crystal & space group & method & remark & energy of formation [eV per atom] \\
\hline
C$_{10}$H$_{10}$O$_{4}$Se$_{2}$ & P$\bar{1}$ & GGA-PBEsol & doubtful: it includes the strain energy of another functional's geometry & -0.32 \\